When ordered CdTe0.875S0.125 (P-42m, No. 111) (light: sun, lifetime: 1, gap: HSE06, bands: semilocal) is calculated with AMSET (on r2SCAN's bands), the electron mobility (μ_e) of the cell's absorber is 597.8 cm² V⁻¹ s⁻¹ and the μ_h in the photovoltaic cell is 42.1 cm² V⁻¹ s⁻¹.